DFT results

formula	space group	method	result
triclinic RbSbBrF3	No. 2	DFT (r2SCAN)	elastic constant (C11) 29.2 GPa; elastic constant (C12) 11.5 GPa; elastic constant (C13) 11.8 GPa; elastic constant (C22) 25.7 GPa; elastic constant (C23) 12.9 GPa; elastic constant (C33) 33.1 GPa
monoclinic RbCdI3·H2O	No. 9	r2SCAN+rVV10	elastic constant (C46) -0.1 GPa